First-principles data

GGA-PBEsol run on Tl₂CdGeSe₄ (I4̄2m), (0 0 1) surface plane, 16.7 Å film finished: surface formation energy = 0.7 J m-2
PET-MAD-S 1.6 (machine-learned potential) run on intermetallic Nb₆Mo₅Al (Immm), (0 0 1) surface plane, 20.3 Å film finished: surface formation energy = 2.8 J m-2
PBEsol+D3(BJ) run on cesium lead bismuth chloride (CsPbBiCl₆) (P312), (112̄0) surface plane, 11.0 Å film (remark: doubtful: it includes the strain energy of another functional's geometry) finished: surface formation energy = 0.3 J m-2
HSE run on intermetallic MgScGa (P6₃/mmc), (101̄0) surface plane, 8.2 Å film (remark: doubtful: it includes the strain energy of another functional's geometry) finished: surface formation energy = 1.7 J m-2
SevenNet-l3i5 (machine-learned potential) run on barium strontium tungsten oxide (BaSrW₂O₈) (I4̄m2), (1 0 0) surface plane, 7.8 Å film finished: surface formation energy = 0.3 J m-2
r²SCAN run on intermetallic Ru₃CuAl₂ (P3̄m1), (101̄0) surface plane, 14.5 Å film finished: surface formation energy = 2.4 J m-2
BLYP run on CsMoO3 (P21/m), (110) surface, 8.0 Å film finished: surface formation energy = 0.3 J m-2
HSE run on intermetallic Mn₂CoNi (I4̄m2), (1 0 0) surface plane, 7.0 Å film (remark: doubtful: it includes the strain energy of another functional's geometry) finished: surface formation energy = 1.1 J m-2
MACE-MPA-0 (machine-learned potential) run on SrSeO₃ (P2₁/m), (0 0 1) surface plane, 6.2 Å film finished: surface formation energy = 0.2 J m-2
GGA-PBEsol run on CdInSbSe (R3m), (11-20) surface, 6.7 Å film finished: surface formation energy = 0.4 J m-2
HSE run on Au3Ag7 (C2/m), (100) surface, 7.9 Å film (remark: doubtful: it includes the strain energy of another functional's geometry) finished: surface formation energy = 0.9 J m-2
GGA-PBEsol run on intermetallic TaAu₄ (I4/mmm), (1 1 0) surface plane, 6.2 Å film finished: surface formation energy = 1.6 J m-2